Computed values

| Formula | Method | Remark | Log10 of the backward rate constant in s⁻¹ (300 °C, per site at unit coverages) | Log10 of the reaction probability per collision from the gas (300 °C) |
|---|---|---|---|---|
| dissociation of adsorbed TiI₄ into adsorbed TiI₃ and I on the N/Ti-terminated TiN(100) surface | harmonic transition-state theory on rev-vdW-DF2 | this method missed its lab check on barriers; DFT didn't follow the whole path | -0.1 | 0.0 |